Calculated properties

compound	space group	functional	width of the hyperbolic range of photon energy [eV]	chroma C*	lightness L*	redness a*	yellowness b*	least plasma energy over polarisations [eV]
Sc$_3$P	Pnma, orthorhombic	r2SCAN+rVV10	0.00	9	73	3	9	1.03